HSE06 on r2SCAN geometries gives an In atom (bonded to 6 O; 2.68 Å from the defect) at interstitial H (charge +1; as a hydroxyl; nearest metals Zn at 2.6 Å, In at 2.6 Å, In at 2.7 Å, In at 2.7 Å and In at 2.8 Å) in amorphous In-Ga-Zn oxide (In:Ga:Zn = 5:1:3) (remark: such values missed their lab check, which had only other elements; a learned potential made the glass) a quadrupole coupling C_Q of ¹¹⁵In of 125 MHz. HSE06 on r2SCAN geometries predicts that an In atom (bonded to 5 O; 2.95 Å from the defect) at interstitial H (charge +1; as a hydroxyl; nearest metals Zn at 2.5 Å, In at 2.8 Å, In at 2.9 Å, In at 2.9 Å and In at 3.0 Å) in amorphous In-Ga-Zn oxide (In:Ga:Zn = 10:1:1) (remark: such values missed their lab check, which had only other elements; a learned potential made the glass) has a quadrupole coupling C_Q of ¹¹⁵In of -221 MHz. r2SCAN meta-GGA predicts that an In atom (bonded to 6 O; 3.89 Å from the defect) at interstitial H (charge -1; as H on metal; nearest metals In at 1.8 Å, In at 2.3 Å, In at 2.5 Å, In at 3.1 Å and In at 3.1 Å) in amorphous In-Zn-O with In:Zn = 5:1 (remark: such values missed their lab check, which had only other elements; a learned potential made the glass; usually not the lowest form at this charge; includes a lasting rearrangement of the glass) has a quadrupole coupling C_Q of ¹¹⁵In of -227 MHz and a field-gradient asymmetry η of 0.83. r2SCAN meta-GGA gives an In atom (bonded to 5 O; to 6 O without the defect; 2.78 Å from the defect) at an O vacancy with one H 6.8 Å away (charge +1; as H on metal; the missing O was bonded to 2 In, 1 Ga and 1 Zn; the metals nearest to the vacant site are Zn at 1.9 Å, In at 1.9 Å, Ga at 2.3 Å, In at 2.5 Å and In at 3.4 Å) in a-InGaZnO (In:Ga:Zn = 3:2:1) (remark: such values missed their lab check, which had only other elements; a learned potential made the glass; includes a lasting rearrangement of the glass) a quadrupole coupling C_Q of ¹¹⁵In of 264 MHz and a field-gradient asymmetry η of 0.42. LAK on r2SCAN geometries gives an In atom (bonded to 6 O; 3.89 Å from the defect) at an O vacancy (charge 0; the missing O was bonded to 2 In and 1 Ga; nearest metals In at 1.6 Å, Ga at 1.8 Å, In at 2.7 Å, Ga at 3.0 Å and Ga at 3.3 Å) in amorphous In-Ga-O with In:Ga = 1:2 (remark: such values missed their lab check, which had only other elements; a learned potential made the glass) a quadrupole coupling C_Q of ¹¹⁵In of -185 MHz. r2SCAN meta-GGA predicts that an In atom (bonded to 5 O; to 6 O without the defect; 3.99 Å from the defect) at an O vacancy (charge 0; the missing O was bonded to 1 In, 2 Ga and 1 Zn; nearest metals In at 1.6 Å, Ga at 1.7 Å, Ga at 2.3 Å, Zn at 2.8 Å and Ga at 3.4 Å) in a-InGaZnO (In:Ga:Zn = 2:3:1) (remark: such values missed their lab check, which had only other elements; a learned potential made the glass) has a quadrupole coupling C_Q of ¹¹⁵In of -151 MHz and a field-gradient asymmetry η of 0.44. r2SCAN with semicore states predicts that an In atom (bonded to 5 O at 2.11 to 2.25 Å) in amorphous In-Zn oxide (In:Zn = 1:2) (defect-free, quenched sample 3) (remark: such values missed their lab check, which had only other elements; a learned potential made the glass) has a quadrupole coupling C_Q of ¹¹⁵In of -179 MHz. LAK on r2SCAN geometries predicts that an In atom (bonded to 6 O at 2.08 to 2.35 Å) in a-InGaZnO (In:Ga:Zn = 4:1:1) (defect-free, quenched sample 5) (remark: such values missed their lab check, which had only other elements; a learned potential made the glass) has a quadrupole coupling C_Q of ¹¹⁵In of 132 MHz. r2SCAN with semicore states gives an In atom (bonded to 6 O at 2.10 to 2.64 Å) in amorphous In-Zn-O with In:Zn = 2:1 (defect-free, quenched sample 4) (remark: such values missed their lab check, which had only other elements; a learned potential made the glass) a quadrupole coupling C_Q of ¹¹⁵In of 150 MHz. LAK on r2SCAN geometries gives an In atom (bonded to 5 O; to 6 O without the defect; 2.35 Å from the defect) at an O vacancy (charge +2; the missing O was bonded to 4 In; nearest metals In at 2.3 Å, In at 2.4 Å, In at 2.5 Å, In at 2.6 Å and Ga at 3.5 Å) in a-InGaZnO (In:Ga:Zn = 3:1:2) (remark: such values missed their lab check, which had only other elements; a learned potential made the glass) a quadrupole coupling C_Q of ¹¹⁵In of -134 MHz. r2SCAN meta-GGA predicts that an In atom (neighbours O at 2.12, 2.17, 2.19, 2.21 and 2.40 Å; H at 1.91 Å; nearest metal In at 3.12 Å; 1.91 Å from the defect) at an O vacancy holding two H (charge 0; as two H on metals; the missing O was bonded to 3 In and 1 Zn; nearest metals In at 2.1 Å, In at 2.1 Å, Zn at 2.3 Å, In at 2.5 Å and Zn at 2.9 Å) in a-InGaZnO (In:Ga:Zn = 3:1:1) (remark: such values missed their lab check, which had only other elements; a learned potential made the glass) has a quadrupole coupling C_Q of ¹¹⁵In of 124 MHz and a field-gradient asymmetry η of 0.77. LAK on r2SCAN geometries gives an In atom (bonded to 5 O; 3.82 Å from the defect) at interstitial H (charge +1; as a hydroxyl; nearest metals Ga at 2.6 Å, In at 2.7 Å, In at 2.8 Å, In at 2.8 Å and Ga at 3.1 Å) in amorphous In-Ga oxide (In:Ga = 2:1) (remark: such values missed their lab check, which had only other elements; a learned potential made the glass) a quadrupole coupling C_Q of ¹¹⁵In of -345 MHz. LAK on r2SCAN geometries predicts that an In atom (bonded to 6 O; 3.94 Å from the defect) at interstitial H (charge -1; as H on metal; nearest metals Zn at 1.7 Å, Zn at 1.8 Å, Zn at 1.9 Å, Ga at 3.5 Å and In at 3.5 Å) in a-InGaZnO (In:Ga:Zn = 2:1:3) (remark: such values missed their lab check, which had only other elements; a learned potential made the glass; usually not the lowest form at this charge; includes a lasting rearrangement of the glass) has a quadrupole coupling C_Q of ¹¹⁵In of 171 MHz. LAK on r2SCAN geometries predicts that an In atom (with a share of the trapped electrons; neighbours O at 2.09, 2.17, 2.18 and 2.25 Å; nearest metal In at 3.02 Å; 2.69 Å from the defect) at interstitial H (charge -1; as a hydroxyl; nearest metals Ga at 2.3 Å, In at 2.6 Å, In at 2.7 Å, Ga at 2.7 Å and Ga at 2.7 Å) in amorphous In-Ga oxide (In:Ga = 1:1) (remark: such values missed their lab check, which had only other elements; a learned potential made the glass; metals trap two of the electrons, and in HSE06 such forms are almost never as stable as charge +1; includes a lasting rearrangement of the glass) has a quadrupole coupling C_Q of ¹¹⁵In of -187 MHz and a field-gradient asymmetry η of 0.17. r2SCAN meta-GGA gives an In atom (bonded to 5 O; 3.88 Å from the defect) at interstitial H (charge -1; as a hydroxyl; nearest metals Ga at 2.4 Å, In at 2.4 Å, In at 2.5 Å, In at 2.7 Å and In at 3.5 Å) in amorphous In-Ga-O with In:Ga = 3:1 (remark: such values missed their lab check, which had only other elements; a learned potential made the glass; metals trap two of the electrons, and in HSE06 such forms are almost never as stable as charge +1; includes a lasting rearrangement of the glass) a quadrupole coupling C_Q of ¹¹⁵In of 309 MHz and a field-gradient asymmetry η of 0.41. LAK on r2SCAN geometries predicts that an In atom (bonded to 5 O at 2.08 to 2.21 Å) in amorphous In₂O₃ (defect-free, quenched sample 6) (remark: such values missed their lab check, which had only other elements; a learned potential made the glass; the sign means little, as η is near 1) has a quadrupole coupling C_Q of ¹¹⁵In of 105 MHz.